First-principles data

| Formula | Symmetry | Functional | Remark | Result |
|---|---|---|---|---|
| orthorhombic Nb2C (011) on a cubic LaMg (100) substrate | - | r2SCAN+rVV10 | - | W_sep 2.48 J m-2; minimum distance across the interface d_min 2.56 Å; ΔΦ (Nb2C relative to LaMg) 1.40 eV |
| monoclinic As2Te3 (100) on an orthorhombic FeP2 (010) substrate | - | r2SCAN+rVV10 | - | W_sep 0.587 J m-2; minimum distance across the interface d_min 2.63 Å; interfacial dipole -0.607 eV |
| Ag (111) on SnO2 (100) (rutile structure) | - | r2SCAN+rVV10 | this method failed a lab check: a work of adhesion's change between two substrates | W_sep 0.990 J m-2; W_adh (upper limit 2 × metal surface energy) 0.991 J m-2; Young–Dupré contact angle 102 degrees |
| GaPtZr(10-12) slab | #190 | r²SCAN | - | E_surf 1.76 J m-2 |
| bcc Ta (111) on an orthorhombic BaNb2O6 (021) substrate | - | r2SCAN+rVV10 | - | minimum distance across the interface d_min 1.95 Å; interfacial dipole 0.889 eV |
| cubic TiW (110) [bcc (110)]/tetragonal MgF2 (110) | - | r2SCAN+rVV10 with HSE06 band edges | this method failed a lab check: a barrier's change between two metals on one substrate | n-SBH 2.50 eV; p-SBH 7.13 eV |
| P-3m1 CaI2(0001) on P-3m1 AgScSe2(10-10), fit 2 | - | r2SCAN+rVV10 | - | W_sep 0.199 J m-2; minimum distance across the interface d_min 3.75 Å; interfacial dipole -0.283 eV |
| bcc V (110) on a η′-Cu6Sn5 (100) substrate, lattice match 2 | - | r2SCAN+rVV10 | - | W_sep 3.21 J m-2; minimum distance across the interface d_min 2.49 Å; ΔΦ (V relative to Cu6Sn5) 0.580 eV |
| fcc Au (111) on an α-CdP2 (110) substrate | - | r2SCAN+rVV10 | this method failed a lab check: work of separation | W_sep 1.29 J m-2 |
| hexagonal PdTe (10-10) on a β-NaN3 (01-12) substrate | - | r2SCAN+rVV10 | this method failed a lab check: work of separation | W_sep 0.255 J m-2 |
| fcc Pb (111) on a trigonal GaPO4 (0001) substrate, lattice match 3 | - | r2SCAN+rVV10 | - | minimum distance across the interface d_min 2.23 Å; interfacial dipole -0.995 eV |
| CuAu (101) on MgO (001) (rock salt structure) | - | r2SCAN+rVV10 | - | interfacial distance 2.75 Å |